{"formula": "Cs2LiIrBr6", "sg": "P-3m1, no. 164", "case": "substitutional Se impurity at the Br site (SeBr), 1 out of 18", "xc": "SCAN+rVV10", "remark": "doubtful: it includes the strain energy of another functional's geometry", "ΔE_sub [eV]": 1.85}
{"formula": "In4Au3SnBi", "sg": "P3m1, no. 156", "case": "substitutional Pb impurity at the In site (PbIn) (site 2 of 4), 1 out of 16", "xc": "r2SCAN", "ΔE_sub [eV]": 0.37}
{"formula": "La4Pt", "sg": "I4/m, no. 87", "case": "substitutional Ag impurity at the Pt site (AgPt), 1 out of 5", "xc": "HSE06", "ΔE_sub [eV]": 1.88}
{"formula": "Ti2Si2MoC5", "sg": "R3m", "case": "Sb substituting for Si (site 2 of 2), 1 in 8", "xc": "MACE-MPA-0 (machine-learned potential)", "ΔE_sub [eV]": 1.78}
{"formula": "copper(II) molybdate-III", "case": "substitutional Al impurity at the Cu site (AlCu), 1 out of 4", "xc": "r2SCAN", "remark": "not the ground state; doubtful", "ΔE_sub [eV]": -5.92}
{"formula": "potassium silver carbonate", "sg": "Ibca, no. 73", "case": "substitutional N impurity at the O site (NO) (4-fold site), 1 out of 12", "xc": "r2SCAN+D3(BJ)-ATM", "ΔE_sub [eV]": 3.94}
{"formula": "BaCa2Mg", "sg": "C2/m, no. 12", "case": "substitutional Y impurity at the Ba site (YBa), 1 out of 8", "xc": "PBEsol", "ΔE_sub [eV]": 0.29}
{"formula": "AgHg2BSe4", "sg": "I-4, no. 82", "case": "substitutional Ga impurity at the Hg site (GaHg) (site 1 of 2), 1 out of 8", "xc": "MACE-MPA-0 (machine-learned potential)", "ΔE_sub [eV]": -0.70}
{"formula": "CaH2PbO2Br2", "sg": "Cm, no. 8", "case": "substitutional S impurity at the O site (SO) (3-fold site), 1 out of 8", "xc": "OFR2", "remark": "doubtful: it includes the strain energy of another functional's geometry", "ΔE_sub [eV]": 2.85}
{"formula": "Cd4S3Te", "sg": "Pm", "case": "In substituting for Cd (site 2 of 4), 1 in 16", "xc": "HSE06", "remark": "doubtful: it includes the strain energy of another functional's geometry", "ΔE_sub [eV]": 1.17}
{"formula": "ordered Hf0.5Zr0.5Zn2", "sg": "F-43m, no. 216", "case": "substitutional Ga impurity at the Zn site (GaZn), 1 out of 16", "xc": "r2SCAN+SOC", "ΔE_sub [eV]": -0.58}
{"formula": "Ni3In", "sg": "P63/mmc, no. 194", "case": "substitutional Au impurity at the Ni site (AuNi), 1 out of 18", "xc": "r2SCAN", "ΔE_sub [eV]": 0.19}